We ran LAK on r2SCAN geometries on an O atom (neighbours Ga at 1.88 Å (which has 4 O), Ga at 1.92 Å (3 O), Zn at 1.98 Å (4 O), Zn at 2.19 Å (4 O); 2.12 Å from the defect) at an O vacancy (charge 0; the missing O was bonded to 1 In, 1 Ga and 1 Zn; nearest metals Ga at 1.5 Å, Zn at 1.8 Å, In at 1.8 Å, In at 3.4 Å and Zn at 3.4 Å) in a-InGaZnO4 obtained at a quenching rate of 3 K ps⁻¹ (remark: such values missed their lab check; a learned potential made the glass) and found that its C_Q(¹⁷O) is 2.73 MHz and its EFG asymmetry parameter η is 0.38.